[PBEsol] LaGaB₂O₆ (R-3, rhombohedral), on the lattice of YGaB2O6: bulk modulus = 212 GPa
[r2SCAN] PtNi3 (I4/mmm): bulk modulus = 226 GPa
[PBEsol] Ag₂CoNiAl₄ (P4mm, tetragonal): bulk modulus = 135 GPa
[PET-OMat-S (machine-learned potential)] PuOs₂Ge₂ (I4/mmm, tetragonal): bulk modulus = 150 GPa
[PET-OMat-S (machine-learned potential)] TaPtCoZn (F-43m, cubic) (remark: not the ground state): bulk modulus = 199 GPa
[PBEsol] In₆O₃N₂ (C2/m, monoclinic): bulk modulus = 96 GPa
[r2SCAN] plutonium monosilicide (Pnma, orthorhombic) (remark: doubtful): bulk modulus = 78 GPa
[PBEsol] Mn₃Ga (Pmm2, orthorhombic) (remark: doubtful): bulk modulus = 145 GPa